Simulation summary

1. tetragonal Bi$_{2}$OSe$_{2}$ in P4/nmm, #129: MACE-MPA-0 (machine-learned potential) formation energy -0.73 eV per atom